First-principles data

1. GaN(10-10) whose top Ga and N atoms each bear one F and one H respectively, after adsorbing 4.1 HF per nm², removal of one surface atom as GaF3(g), 0.99 nm² supercell: RPBE//r²SCAN+rVV10 (remark: not checked against measurements; a rebuilt layer, which a real surface needn't reach; an upper bound) energy required for removal at the least strongly held site found, any ligands being taken from the surface 1.12 eV
2. initially bare ZrN(100), after replacing 1.2 N per nm² by 3 F each, removal of one surface atom as ZrF(g), 0.84 nm² cell: r²SCAN+rVV10 (remark: not checked against measurements; an upper bound) energy required for removal at the least strongly held site found, any ligands being taken from the surface 8.39 eV
3. initially bare Si(111), with adatoms and rest atoms (2×2), after adsorbing 5.2 F per nm², removal of one surface atom as SiF2(g), 1.53 nm² cell: r²SCAN+rVV10 (remark: not checked against measurements; a rebuilt layer, which a real surface needn't reach; an upper bound) energy required for removal at the least strongly held site found, any ligands being taken from the surface 2.65 eV
4. initially clean GaAs(110) with 2.2 adsorbed HBr molecules per nm², removal of one surface atom as AsBr3(g), 1.35 nm² supercell: r²SCAN+rVV10 (remark: not checked against measurements; an upper bound) energy required for removal at the least strongly held site found, any ligands being taken from the surface 6.34 eV
5. N-covered W(110) at a coverage of 14.2 N atoms/nm², starting from the clean surface, removal of one surface atom as W(g), 0.85 nm² supercell: r²SCAN+rVV10 (remark: not checked against measurements; a rebuilt layer, which a real surface needn't reach; an upper bound) energy required for removal at the least strongly held site found, any ligands being taken from the surface 9.28 eV
6. I-covered Ir(100) at a coverage of 3.4 I atoms/nm², starting from the clean surface, removal of one surface atom as Ir(g), 1.18 nm² supercell: RPBE//r²SCAN+rVV10 (remark: not checked against measurements; an upper bound) energy required for removal at the least strongly held site found, any ligands being taken from the surface 6.72 eV
7. 4H-SiC(0001) (top Si atoms each bonded to one H) after replacing 9.2 H/nm² with Cl, removal of one surface atom as SiCl(g), 0.98 nm² supercell: r²SCAN+rVV10 (remark: not checked against measurements; a rebuilt layer, which a real surface needn't reach; an upper bound; on the hexagonally stacked one of this polytype's two terraces) energy required for removal at the least strongly held site found, any ligands being taken from the surface 8.44 eV
8. H-terminated Ge(110) surface, one H atop each top Ge atom, after Cl substitution of 2.2 H nm⁻², removal of one surface atom as GeCl(g), 1.36 nm² supercell: rev-vdW-DF2//r²SCAN+rVV10 (remark: not checked against measurements; an upper bound) energy required for removal at the least strongly held site found, any ligands being taken from the surface 3.81 eV